{"compound": "CdHgSeTe", "space_group": "P3m1", "method": "SevenNet-0 (machine-learned potential)", "remark": "without LO-TO splitting", "highest zone-center phonon frequency [cm⁻¹]": 155}
{"compound": "Ta2Re2SeTe7", "space_group": "P3m1", "method": "rVV10", "volume [Å³ per atom]": 26.8}